DFT results

With rev-vdW-DF2, we obtain for *MoCl4 + *Al → *MoCl3 + *AlCl on Mo(110) (remark: this method missed its lab check; the saddle is only one stage's, and another may be higher; DFT didn't follow the whole path; the top lies below the separated reactants or products) an activation energy relative to the separately adsorbed reactants of 0.56 eV.